Ca5Ga2As6 (Pbam), gap: HSE06, wavelength: 1100, thickness: 500 by an independent-particle absorption spectrum (r2SCAN, shifted to HSE06's gap) -> calculated absorption onset relative to the band gap 0.62 eV, refractive index at 1100 nm 3.40, birefringence value (Δn) at λ = 1100 nm 0.361
CBr3F (Pnma), (210) surface by r2SCAN+rVV10 -> ionization energy 7.15 eV